DFT results

indium bismuth oxide (InBiO2), (10-10) thin film, about 9 Å thick (on the ordered crystal's own axes), with Au for the outermost Bi by HSE06 hybrid DFT => work function 4.03 eV